First-principles data

Q: What does r²SCAN give for Zn2SnO4 (P4122) with Zr on 3.12% of the Zn sites (7.7×10²⁰ cm⁻³) (periodic array of neutral dopants, site beside 6 O, at the undoped r2SCAN lattice, site symmetry 2, no spin-orbit coupling) (remark: the same calculation in HSE06 missed its lab check; another form is close in energy, and other methods may prefer it)?
A: The calculated electron-induced band gap change in the pristine host (jellium model, equal carrier density) is -0.021 eV, the blue shift of the absorption edge of the undoped host at the same electron concentration in jellium is 1.361 eV, the optical mass of the pristine host at the same free-electron density with compensating jellium is 0.469 m_e and the unscreened plasma frequency of the undoped host with the same number of electrons in a jellium background is 2.13 eV.

Q: What does LAK on r2SCAN geometries give for an O atom (bonded to 3 In and 1 Ga; 2.46 Å from the defect) at an O vacancy with one H 3.7 Å away (charge -1; as H on metal; the missing O was bonded to 4 In; the metals nearest to the vacant site are Ga at 1.7 Å, In at 1.7 Å, In at 1.8 Å, In at 3.2 Å and Zn at 3.6 Å) in amorphous In-Ga-Zn oxide (In:Ga:Zn = 4:1:1) (remark: such values missed their lab check; a learned potential made the glass; it may ionize in a larger cell; metals trap two of the electrons, and in HSE06 such forms are almost never as stable as charge +1)?
A: The ¹⁷O quadrupolar coupling constant C_Q is 4.24 MHz.

Q: What does r2SCAN + transition-state theory give for H_i in a-In-W-Zn-O (In:W:Zn = 3:1:2) (155-atom cell, configuration 5) (remark: a learned potential made the glass; the activation energy is too high, to judge by measurements on In-Ga-Zn oxides)?
A: The log₁₀(D / cm² s⁻¹) in charge state +1 at 100 °C is -17.9, the log₁₀(D / cm² s⁻¹) in charge state +1 at 200 °C is -14.5, the log₁₀(D / cm² s⁻¹) in charge state +1 at 300 °C is -12.3 and the log₁₀(D / cm² s⁻¹) in charge state +1 at 400 °C is -10.8.

Q: What does r2SCAN+rVV10 give for the etch step PF3(g) → F (on 1 Ga) + PF2 (on 1 Ga and 1 N), with the surface's Ga-N formed, and Ga-N parted (PF3 breaking its P-F bond) on (101̄0) face of GaN with no preadsorbed species (cell area 0.99 nm²) (remark: charges from the smooth valence density)?
A: The net Bader charge on the atoms originating from the gas, with the products adsorbed is 0.16 e.

Q: What does r²SCAN give for a Ga atom (neighbours O at 1.87, 1.91, 1.94 and 1.96 Å; H at 1.82 Å; nearest metal Zn at 3.11 Å; 1.82 Å from the defect) at interstitial H (charge -1; as H on metal; nearest metals Ga at 1.8 Å, In at 2.1 Å, Ga at 2.5 Å, Zn at 2.6 Å and Ga at 2.6 Å) in amorphous indium gallium zinc oxide with an atomic ratio of In:Ga:Zn = 1:3:2 (remark: such values missed their lab check; a learned potential made the glass; usually not the lowest form at this charge)?
A: The quadrupole interaction constant C_Q of the ⁷¹Ga nucleus is 16.4 MHz and the ηQ is 0.45.

Q: What does DD-r2SCAN give for a substitutional Ga impurity at the Si site next to Na in an interstitial position in quartz (SiO₂) in P3₂21, no. 154 (lowest-energy configuration for each charge state) (remark: not checked against measurements)?
A: The transition level ε(+1/0) measured from the VBM is 2.25 eV, the pressure coefficient of the energy separation from the VBM up to the (+1/0) level is 36 meV/GPa and the ∂(E_CBM − ε(+1/0))/∂P is 93 meV/GPa.

Task: estimate the HISS result for Cl interstitial in an amorphous Ga-Zn mixed oxide (Ga:Zn = 1:1 by moles of metal) (for EF at the CB minimum and ½Cl₂ as the reservoir, at the position where Cl settles at charge -1 as chloride, with bond distances to Zn of 2.27, 2.59 and 2.73 Å) (remark: a learned potential made the glass; not checked against measurements; one site in one model; includes a lasting rearrangement of the glass).
Answer: E_f (q = -1) -2.82 eV

Task: estimate the r²SCAN result for an O atom (bonded to 1 In and 2 Ga; 3.32 Å from the defect) at interstitial H (charge +1; as a hydroxyl; nearest metals Ga at 2.4 Å, Zn at 2.5 Å, Ga at 3.1 Å, Ga at 3.2 Å and Ga at 3.3 Å) in amorphous indium gallium zinc oxide with an atomic ratio of In:Ga:Zn = 1:4:1 (remark: not checked against measurements; a learned potential made the glass; includes a lasting rearrangement of the glass; without the cell's charged background, about 0.2 eV higher per unit of positive charge; with the core hole its sign may differ).
Answer: initial-state O 1s core-level binding energy shift relative to the O average in the defect-free film 0.14 eV and initial-state contribution to the O 1s binding energy shift, referenced to the same atom with no defect present -0.10 eV

Q: What does PBEsol ΔSCF on r2SCAN+rVV10 geometries give for a C atom (bonded to 3 H and C) of intact adsorbed Pt(MeCp)Me3 on p(2×2) asymmetric-dimer reconstruction of clean Ge(100) (adsorption density 0.78 nm⁻²) (remark: not checked against measurements; partly dissociated, with a bond stretched by over 18%; at best metastable, as a reacted form is lower)?
A: The core-level C 1s binding-energy shift (relative to C bonded to 3 H and C in gaseous Pt(MeCp)Me3) is -1.06 eV.

Q: What does HSE06 on r2SCAN geometries give for a Zn atom (bonded to 5 O; 3.30 Å from the defect) at an O vacancy (charge 0; the missing O was bonded to 2 Ga and 1 Zn; nearest metals Zn at 1.5 Å, Ga at 1.8 Å, Ga at 2.1 Å, Zn at 3.1 Å and Zn at 3.3 Å) in amorphous indium gallium zinc oxide with an atomic ratio of In:Ga:Zn = 1:1:2 (remark: such values missed their lab check; a learned potential made the glass; includes a lasting rearrangement of the glass)?
A: The electric quadrupole interaction constant C_Q(⁶⁷Zn) is 27.5 MHz.

Q: What does harmonic transition-state theory on rev-vdW-DF2 give for the reaction Al(hfac)(CH3)* → Al(hfac)* + CH3* on Rh(100) (hfac: hexafluoroacetylacetonate) (remark: this method missed its lab check on barriers)?
A: The log10(kf/s⁻¹) at 200 °C is 5.2, the log10(kf/s⁻¹) at 300 °C is 6.4, the log10(kf/s⁻¹) at 400 °C is 7.2 and the log₁₀(k_−1/s⁻¹), reverse step, per site with θ = 1 for each reacting adsorbate, T = 300 °C is 10.6.

Q: What does ωB97M-V/SMD//B3LYP-D4 give for the first intermediate in the aqueous cleavage of the Si-Ge bond of Si(GeH3)2(OH)-GeH3 (a cluster model of SiGe) by F⁻ with NH4⁺ (3 further explicit waters, etchant at 1 mol/L, its parts already together, associative path; at this point: adduct)?
A: The bond order (Wiberg) of the Si–Ge linkage to the departing fragment is 0.90, the IAO net charge q(Si) of the central atom is 0.90 e, the intrinsic atomic orbital (IAO) charge of the departing germanium is 0.13 e and the Si-F Wiberg bond order (new bond) is 0.37.

Q: What does optB86b-vdW on r2SCAN geometries give for Nb interstitial migration in TaB₂ in P6/mmm, no. 191 (remark: not checked against measurements)?
A: The activation energy for migration within the (001) plane is 1.18 eV, the upper bound on the 3D migration barrier is 2.27 eV, the formation energy of the highest transition state for Nb migration, referenced to bulk Nb is 11.97 eV, the energy of the true interstitial relative to the lowest-energy configuration, in which it occupies a host site is 0.10 eV and the interstitial migration energy Em along a path that never takes a substitutional site is 2.17 eV.

Task: estimate the rev-vdW-DF2 result for the ALD surface step SiH₄* + F* → SiH₃* + HF* on Ir(211) with 12.8 nm⁻² of preadsorbed F (supercell area of 1.09 nm²) (remark: this method missed its lab check on clean surfaces' barriers; the layer rearranges into a higher form than its reference, and a lower one may exist; an adsorbed state may be short-lived; a pose with a barely broken bond is lower; the products may have a lower form, or attract).
Answer: reverse activation energy relative to the separately adsorbed products 1.70 eV

Q: What does rev-vdW-DF2 on r2SCAN+rVV10 geometries give for the reaction Se-Se + HCl → Se-Cl + H-Se of one molecule with one Se-Se bond in As₂Se₃ glass (at one 2.35 Å bond picked for a low transition state and for a low product, with the attacked Se bonded to 1 Se and 1 As, and the leaving Se to 1 Se and 1 As at an angle of 92° to the bond) (remark: the same calculation in r2SCAN+rVV10 missed its lab check on reaction energies; a learned potential made the glass)?
A: The product-state energy with the free molecule plus empty glass as the zero of energy (negative = more stable) is 0.14 eV.

Q: What does r²SCAN give for ZnO (P63mc) with Y on 1.39% of the Zn sites (5.9×10²⁰ cm⁻³) (periodic array of neutral dopants, at the undoped r2SCAN lattice) (remark: not checked against measurements)?
A: The shift of the Fermi level relative to the conduction band edge due to spin-orbit coupling (rigid-band undoped host, same electron count) is 0.000 eV.